DFT results

ordered Mo2Ga0.5Al0.5C in P-6m2
functional: r2SCAN
average Bader volume of Mo: 14.8 Å^3
average Bader volume of Ga: 16.0 Å^3
average Bader volume of Al: 12.6 Å^3
average Bader volume of C: 9.0 Å^3

VUC2 in Pnma
functional: r2SCAN
elastic constant C11: 491 GPa
elastic constant C12: 167 GPa
elastic constant C13: 163 GPa
elastic constant C22: 313 GPa
elastic constant C23: 173 GPa
elastic constant C33: 462 GPa

BaPdScS3 in Cmcm
functional: HSE06
calculated bandgap: 0.00 eV

RbAg2TaCl8 in P-1
functional: r²SCAN+rVV10
average Bader volume of Rb: 27.0 Å^3
average Bader volume of Ag: 21.2 Å^3
average Bader volume of Ta: 10.8 Å^3
average Bader volume of Cl: 28.1 Å^3

ordered TlOBr0.5Cl0.5 in Pmm2
functional: r²SCAN+rVV10
hole effective mass along the a axis: 1.0 mₑ
effective mass of holes in the b direction: 2.1 mₑ
mh* along c: 26 mₑ

Ta2SiTe4 in P21/c
functional: r²SCAN+rVV10
hole DOS mass mdh: 1.3 mₑ
effective density of states in the valence band at room temperature: 3.7e+19 cm^-3
energy separation between the two highest valence bands: 0.20 eV

RhCoRbCl6 in C2
functional: r²SCAN+U+rVV10
magnetization: 0.14 T

ZnIr2Rh5 in I4/mmm, Mössbauer hyperfine parameters of 193Ir
functional: r2SCAN
Ir Mössbauer shift δ (w.r.t. Ir metal): 0.59 mm/s